| Crystal | Space group | Method | Shear modulus G [GPa] | Young modulus [GPa] |
|---|---|---|---|---|
| orthorhombic Y2BeS4 | Pnma, #62 | r²SCAN | 33 | 85 |